K3Ta2O7 (potassium tantalum oxide) [I4/mmm] by r2SCAN, from the Fermi surface -> mean plasma frequency 1.39 eV
Pd5ZnP (palladium zinc phosphide) [P4/mmm] by r2SCAN, from the Fermi surface -> mean plasma frequency 4.70 eV